Simulation summary

1. copper manganese gallium sulfide CuMnGaS3 in Cm: r2SCAN (remark: without scattering by spins) r2SCAN phonon thermal conductivity in the a direction at 300 K from Boltzmann transport theory 7.05 W m-1 K-1, b-axis κl at T = 300 K obtained by solving the BTE with the r²SCAN functional 8.55 W m-1 K-1, c-axis phonon thermal conductivity κph at T = 300 K (Boltzmann transport equation, r²SCAN meta-GGA) 7.15 W m-1 K-1, directionally averaged lattice thermal conductivity κl at 300 K for a monoisotopic composition (Peierls–Boltzmann equation, r2SCAN) 7.71 W m-1 K-1, highest principal lattice thermal conductivity (LTC) at 300 K from an r2SCAN phonon BTE calculation 8.55 W m-1 K-1
2. CdGa4As4S in R3m: r2SCAN+rVV10 r2SCAN phonon thermal conductivity in the a direction at 300 K from Boltzmann transport theory 19.16 W m-1 K-1, b-axis κl at T = 300 K obtained by solving the BTE with the r²SCAN functional 19.16 W m-1 K-1, c-axis phonon thermal conductivity κph at T = 300 K (Boltzmann transport equation, r²SCAN meta-GGA) 9.19 W m-1 K-1, mean free path above which phonons carry half of the heat at 300 K (Boltzmann transport, r²SCAN) 91.8 nm, directionally averaged lattice thermal conductivity κl at 300 K for a monoisotopic composition (Peierls–Boltzmann equation, r2SCAN) 16.20 W m-1 K-1, τ_4ph⁻¹/τ_tot⁻¹ for heat-carrying modes (r2SCAN-BTE, T = 300 K) 13.4 %
3. terbium(III) telluride in Fddd: r2SCAN r2SCAN phonon thermal conductivity in the a direction at 300 K from Boltzmann transport theory 2.08 W m-1 K-1, b-axis κl at T = 300 K obtained by solving the BTE with the r²SCAN functional 2.30 W m-1 K-1, c-axis phonon thermal conductivity κph at T = 300 K (Boltzmann transport equation, r²SCAN meta-GGA) 2.07 W m-1 K-1, mean free path above which phonons carry half of the heat at 300 K (Boltzmann transport, r²SCAN) 70.8 nm, directionally averaged lattice thermal conductivity κl at 300 K for a monoisotopic composition (Peierls–Boltzmann equation, r2SCAN) 2.16 W m-1 K-1, τ_4ph⁻¹/τ_tot⁻¹ for heat-carrying modes (r2SCAN-BTE, T = 300 K) 5.2 %
4. chalcopyrite MgSnAs2 in I-42d: r2SCAN+rVV10 r2SCAN phonon thermal conductivity in the a direction at 300 K from Boltzmann transport theory 12.88 W m-1 K-1, b-axis κl at T = 300 K obtained by solving the BTE with the r²SCAN functional 12.88 W m-1 K-1, c-axis phonon thermal conductivity κph at T = 300 K (Boltzmann transport equation, r²SCAN meta-GGA) 13.43 W m-1 K-1, mean free path above which phonons carry half of the heat at 300 K (Boltzmann transport, r²SCAN) 280.8 nm, directionally averaged lattice thermal conductivity κl at 300 K for a monoisotopic composition (Peierls–Boltzmann equation, r2SCAN) 13.32 W m-1 K-1, τ_4ph⁻¹/τ_tot⁻¹ for heat-carrying modes (r2SCAN-BTE, T = 300 K) 10.7 %